Simulation summary

gaseous IrCp(CO)(SMe2), name: carbonyl(cyclopentadienyl)(dimethyl sulfide)iridium / G0W0@ωB97X-D3(BJ)//ωB97X-D3(BJ) (remark: not checked against measurements) / binding energy of occupied level 19, counted from the highest, with levels of like energy grouped 15.8 eV / binding energy of occupied level 20, counted from the highest, with levels of like energy grouped 17.5 eV / binding energy of occupied level 21, counted from the highest, with levels of like energy grouped 17.9 eV / binding energy of occupied level 22, counted from the highest, with levels of like energy grouped 17.9 eV / binding energy of occupied level 23, counted from the highest, with levels of like energy grouped 18.0 eV / binding energy of occupied level 24, counted from the highest, with levels of like energy grouped 20.2 eV
gaseous WCl5(thf), name: pentachloro(tetrahydrofuran)tungsten / G0W0@ωB97X-D3(BJ)//ωB97X-D3(BJ) (remark: not checked against measurements) / binding energy of occupied level 19, counted from the highest, with levels of like energy grouped 14.9 eV / binding energy of occupied level 20, counted from the highest, with levels of like energy grouped 15.5 eV / binding energy of occupied level 21, counted from the highest, with levels of like energy grouped 16.1 eV / binding energy of occupied level 22, counted from the highest, with levels of like energy grouped 16.3 eV / binding energy of occupied level 23, counted from the highest, with levels of like energy grouped 18.3 eV / binding energy of occupied level 24, counted from the highest, with levels of like energy grouped 18.5 eV